cubic TiRhCoCu (F-43m, No. 216); r2SCAN; mean density of states in a window of roughly ±0.2 eV centred on EF 0.846 states/eV per atom; average Fermi velocity 2.417 10⁵ m/s; degree of spin polarisation around EF -71.71 %; shear modulus (VRH average) 55.05 GPa; Young's modulus (Voigt–Reuss–Hill average) 150.0 GPa; C11 210.3 GPa
HfTaMo2Ge2 (P4mm); PBEsol; mean density of states in a window of roughly ±0.2 eV centred on EF 0.699 states/eV per atom
cubic Ca8Co (Fm-3m, No. 225), under uniaxial strain of +0.75% in the [110] direction; HSE06 (remark: doubtful); mean density of states in a window of roughly ±0.2 eV centred on EF 0.586 states/eV per atom
NiPd5Si3 (I-4m2), -0.5% uniaxial strain along [100]; HSEsol; mean density of states in a window of roughly ±0.2 eV centred on EF 0.333 states/eV per atom; E(ε) − E(0) 0.203 meV per atom; axial stress under uniaxial loading (tensile positive) -0.899 GPa
rhombohedral Y2TeS (R-3m, No. 166); r2SCAN; mean density of states in a window of roughly ±0.2 eV centred on EF 0.332 states/eV per atom; average Fermi velocity 3.777 10⁵ m/s; shear modulus (VRH average) 39.89 GPa; Young's modulus (Voigt–Reuss–Hill average) 102.2 GPa; energy relative to the P63/mmc phase 35.50 meV per atom; isotropic Poisson ratio (VRH) 0.282
monoclinic RuBi2 (C2/m, No. 12); PBEsol; mean density of states in a window of roughly ±0.2 eV centred on EF 0.643 states/eV per atom
cubic HfPdNiAl (F-43m, No. 216); LDA; mean density of states in a window of roughly ±0.2 eV centred on EF 0.647 states/eV per atom; average Fermi velocity 4.174 10⁵ m/s
PtAs (P63/mmc); TM; mean density of states in a window of roughly ±0.2 eV centred on EF 0.500 states/eV per atom; average Fermi velocity 6.307 10⁵ m/s
Ca2NiN2 (C2/m), -0.5% uniaxial strain along [010]; r²SCAN+rVV10; mean density of states in a window of roughly ±0.2 eV centred on EF 0.257 states/eV per atom; E(ε) − E(0) 0.220 meV per atom; axial stress under uniaxial loading (tensile positive) -0.942 GPa
rhombohedral Mg4PdPt2 (R-3m, No. 166); WC; mean density of states in a window of roughly ±0.2 eV centred on EF 0.320 states/eV per atom
tetragonal BaLaTi2N5 (P4/mmm, No. 123), under uniaxial strain of +1.5% in the [001] direction; WC; mean density of states in a window of roughly ±0.2 eV centred on EF 0.601 states/eV per atom; E(ε) − E(0) 1.591 meV per atom; axial stress under uniaxial loading (tensile positive) 2.739 GPa
Mn2Fe2PtNi3 (I4mm); r2SCAN (remark: doubtful: it relaxed to a cell whose proportions differ from the given one's by over 8%); mean density of states in a window of roughly ±0.2 eV centred on EF 0.621 states/eV per atom; degree of spin polarisation around EF -56.82 %; shear modulus (VRH average) 71.49 GPa; Young's modulus (Voigt–Reuss–Hill average) 187.8 GPa; C11 222.4 GPa; C12 112.9 GPa
hexagonal GaSn (P-6m2, No. 187); LDA; mean density of states in a window of roughly ±0.2 eV centred on EF 0.481 states/eV per atom
trigonal Ir2Cu3Al3 (P3m1, No. 156); PBEsol; mean density of states in a window of roughly ±0.2 eV centred on EF 0.341 states/eV per atom
tetragonal PtPd3Ni4 (I4/mmm, No. 139), (001)-plane biaxial strain: -3%; PBEsol+SOC; mean density of states in a window of roughly ±0.2 eV centred on EF 1.562 states/eV per atom; maximum local spin moment 0.701 Bohr magnetons; maximum absolute local orbital moment 0.088 Bohr magnetons
hexagonal Lu4InGaN2 (P-6m2, No. 187); r2SCAN; mean density of states in a window of roughly ±0.2 eV centred on EF 0.438 states/eV per atom; shear modulus (VRH average) 68.51 GPa; Young's modulus (Voigt–Reuss–Hill average) 169.0 GPa; C11 190.9 GPa; C12 57.51 GPa; C13 64.21 GPa